DFT results

formula  functional  remark  result
amorphous Zr0.6Si0.4O1.22N0.52 on 4H-SiC  r2SCAN with hybrid band edges  a learned potential made the glass  valence band offset of 4H-SiC with respect to Zr$_{0.6}$Si$_{0.4}$O$_{1.22}$N$_{0.52}$ 1.257 eV
RhSi/Si(001), with Al segregated at the interface  r2SCAN with HSE06 band edges  this method failed its lab check  electron barrier height 0.66 eV; hole barrier height 0.45 eV
Bi(0001) on Ta2O5(110) (B-type pentoxide structure)  r2SCAN+rVV10  -  film–substrate separation 2.31 Å
a-ZrO$_2$ covered by crystalline Be, with 2 O/nm² at the interface  r²SCAN  a learned potential made the glass  electrode work function (WF) after interface cleavage 4.237 eV; rigid work of separation 2.683 J/m^2
Lu/GaN(000$\bar{1}$)  r2SCAN with HSE06 band edges  this method failed its lab check  electron barrier height -0.07 eV; hole barrier height 3.22 eV
P3$_1$21 BaZnO$_2$(10$\bar{1}$0)/Pbam Ca$_2$SnO$_4$(010)  r2SCAN+rVV10  -  W$_{sep}$ 2.34 J/m^2; shortest distance across the interface 2.00 Å; interface dipole potential -1.59 eV
Hf3Ti on amorphous HfO2  r²SCAN  a learned potential made the glass  electrode work function (WF) after interface cleavage 3.534 eV; rigid work of separation 4.137 J/m^2
Pm$\bar{3}$m PdCu$_3$(110)/Ia$\bar{3}$ In$_2$O$_3$(110)  r2SCAN+rVV10  this method failed a lab check: work of separation  W$_{sep}$ 2.01 J/m^2